Computed values

tetragonal BaMg2AgZn intermetallic (#107), (100) face, 4.6 Å thick by rev-vdW-DF2 (remark: doubtful) => density of states within about 0.2 eV of the Fermi level 0.582 states/eV per atom
Heusler HfCu2Al (#225) by hybrid DFT (HSE06) => density of states within about 0.4 eV of the Fermi level 0.250 states/eV per atom
monoclinic titanium cobalt nickel silicide TiCoNi2Si2 (#11) by DFT (PBEsol) (remark: without LO-TO splitting) => top optical phonon 461 cm⁻¹
tetragonal magnesium cyanamide (#122), (110) face, 15.8 Å thick by HISS (remark: doubtful: the cells may differ in a second way, such as a distortion that only some of them made, so their differences needn't come from the stated change) => calculated smallest direct gap 6.002 eV
monoclinic strontium lead tin selenide SrPb2Sn3Se9 (#5) by MACE-MPA-0 (machine-learned potential) (remark: doubtful: it relaxed to a cell whose proportions differ from the given one's by over 8%) => volume 33 Å³ per atom
tetragonal BaZn2AlSn intermetallic (#107) by DFT (PBEsol) => volume 23 Å³ per atom
tetragonal RhGa4 intermetallic (#114), (001) face, 13.0 Å thick by SCAN => calculated band gap 0.0 eV
monoclinic tin germanide Sn2Ge5 (#8), boron dopant on a germanium site (B_Ge) (site 3 of 10), 1 of 30 replaced by hybrid DFT (HSE06) => density of states within about 0.4 eV of the Fermi level 0.085 states/eV per atom
rhombohedral strontium orthovanadate (#166), tin dopant on a vanadium site (Sn_V), x_Sn = 12.5% by r2SCAN+rVV10 => net spin moment of the cell 1 μB
hexagonal Mg3Y2Cu intermetallic (#194), (10-10) face, 15.2 Å thick by DFT (PBEsol) => surface energy 1.0 J/m²
tetragonal NbAu2Zn3 intermetallic (#123), (101) face, 5.5 Å thick by WC (remark: doubtful: it includes the strain energy of another functional's geometry) => surface energy 1.8 J/m²
hexagonal tantalum gallium aluminum carbide Ta4GaAlC2 (#187), nitrogen dopant on a carbon site (N_C), 1 of 8 replaced by MACE-MPA-0 (machine-learned potential) => substitution energy -0.3 eV
3R delafossite YCuO2, germanium dopant on a copper site (Ge_Cu), 1 of 7 replaced by r2SCAN+D3(BJ) => net spin moment of the cell 1 μB
orthorhombic Sr3Mg4Au4 intermetallic (#71), lithium dopant on a gold site (Li_Au) (9-fold site), 1 of 12 replaced by r2SCAN+SOC => density of states within about 0.4 eV of the Fermi level 0.474 states/eV per atom
WGe2 (I4/mmm), Sn substituting for W, 1 in 9 by SevenNet-0 (machine-learned potential) => substitution energy 1.9 eV
ZrCd (P4/nmm), (001) surface, 8.9 Å film by HISS => work function 3.9 eV